HF-facilitated water attack on cluster-modeled SiO2 (Si(OH)3-OSi(OH)3) with Si-O bond rupture in an aqueous medium, 3 extra explicit H2O, [etchant] = 1 M, associative pathway
functional: PBE0-D3(BJ)/SMD//B3LYP-D4
remark: this method missed its lab check
ΔG‡ at 25 °C (maximum rise in G from the reactants or any prior minimum): 82.4 kJ/mol
log10 k (Eyring, per bond, k in s⁻¹, 25 °C, 1 M etchant): -1.6

wurtzite AlN doped with 8.33% Lu on the cation sites, (0001) thin film, -2% epitaxial strain, one Al44Lu4N48 SQS supercell, lowest unconstrained path found for ferroelectric switching of 48 f.u.
functional: r2SCAN+rVV10
remark: not checked against measurements
barrier height for polarization switching: 83.3 meV per formula unit

amorphous InGaZnO4 generated with a cooling rate of 270 K/ps, O atom (bonded to 2 Ga and 1 Zn at 1.81 to 1.97 Å), quenched sample no. 4, free of defects
functional: HSE06 on r2SCAN geometries
remark: such values missed their lab check; a learned potential made the glass
¹⁷O QCC (C_Q): 5.84 MHz

scandium adatom on a free-standing trigonal-prismatic (2H) WSe2 monolayer
functional: r2SCAN+rVV10
remark: the same atoms are lower as another defect; not checked against measurements
binding energy of the free neutral atom to the sheet (positive if bound): 1.59 eV